Simulation summary

## CaCuIrSi2 (I-4m2, tetragonal)
MACE-MPA-0 (machine-learned potential) results
Hill shear modulus: 48.45 GPa
Hill-averaged Young's modulus: 126.5 GPa
C11: 176.7 GPa
C12: 45.65 GPa
C13: 89.25 GPa
C33: 185.9 GPa

## CsLiS (P-6m2, hexagonal)
PBEsol results
Hill shear modulus: 16.13 GPa
Hill-averaged Young's modulus: 40.23 GPa
C11: 51.07 GPa
C12: 18.13 GPa
C13: 11.74 GPa

## CsNS3 (R3m)
PET-MAD-S 1.6 (machine-learned potential) results
Hill shear modulus: 5.90 GPa
Hill-averaged Young's modulus: 14.87 GPa
C11: 26.54 GPa
C12: 9.76 GPa
C13: 3.97 GPa
C33: 12.89 GPa

## H6IrNaSr (F-43m, cubic)
LDA results
Hill shear modulus: 27.74 GPa
Hill-averaged Young's modulus: 69.62 GPa
C11: 84.19 GPa
C12: 28.91 GPa
C44: 27.80 GPa

## GePPd2Sr (I4mm, tetragonal)
PET-OMAD-S (machine-learned potential) results
Hill shear modulus: 45.07 GPa
Hill-averaged Young's modulus: 117.0 GPa
C11: 163.0 GPa
C12: 47.09 GPa
C13: 74.43 GPa
C33: 152.5 GPa

## Ga2GeRh2 (P-3m1, trigonal)
MACE-MPA-0 (machine-learned potential) results
Hill shear modulus: 47.62 GPa
Hill-averaged Young's modulus: 128.5 GPa
C11: 198.3 GPa
C12: 109.1 GPa
C13: 110.9 GPa
C33: 220.0 GPa

## MgO6SrTi2 (Fm-3m, cubic)
PBEsol results
Hill shear modulus: 106.7 GPa
Hill-averaged Young's modulus: 269.5 GPa
maximum zone-centre phonon frequency ω_max of the modelled cell: 877.8 cm-1
Poisson's ratio (Hill): 0.263
longitudinal wave speed cL in a polycrystal: 8.669 km/s
polycrystalline shear wave velocity: 4.916 km/s

## NTi3 (R-3c, rhombohedral)
GFN1-xTB (tight binding) results
Hill shear modulus: 66.73 GPa
Hill-averaged Young's modulus: 178.7 GPa
C11: 268.9 GPa
C12: 143.5 GPa
C13: 138.0 GPa
C33: 283.9 GPa

## Mg2S3TeZn2 (Cm, monoclinic)
SevenNet-0 (machine-learned potential) results
Hill shear modulus: 18.75 GPa
Hill-averaged Young's modulus: 50.19 GPa
Poisson's ratio (Hill): 0.339
longitudinal wave speed cL in a polycrystal: 4.678 km/s
polycrystalline shear wave velocity: 2.311 km/s
elastic-constant Debye temperature TD: 268.4 K

## AgSe2Y (P3m1, trigonal)
PET-OMAD-S (machine-learned potential) results
Hill shear modulus: 15.27 GPa
Hill-averaged Young's modulus: 42.19 GPa
C11: 92.06 GPa
C12: 44.38 GPa
C13: 46.26 GPa
C33: 79.48 GPa

## Ca2F2FeO2 (I4/mmm, tetragonal)
HSE06 results
Hill shear modulus: 52.07 GPa
Hill-averaged Young's modulus: 134.2 GPa
C11: 221.2 GPa
C12: 130.4 GPa
C13: 34.88 GPa
C33: 158.9 GPa

## Cu3S2Te2V (Cmm2, orthorhombic)
PBEsol results
Hill shear modulus: 24.21 GPa
Hill-averaged Young's modulus: 61.21 GPa
Poisson's ratio (Hill): 0.264
longitudinal wave speed cL in a polycrystal: 3.740 km/s
polycrystalline shear wave velocity: 2.117 km/s